B3LYP-D4/C-PCM with 12 explicit outer waters predicts that Zn(CH₄N₂O)(H₂O)₅²⁺ (aq) (octahedral, singlet, ligand bound by 1 carbonyl O; ligand, in any protonation state: urea) has a mean bond length from Zn to the ligand's carbonyl O of 2.143 Å, a mean Zn–O(H2O) bond length of 2.142 angstrom, a nHB donated to outer-shell waters of 10 and a number of H-bonds accepted from outer-shell waters of 5.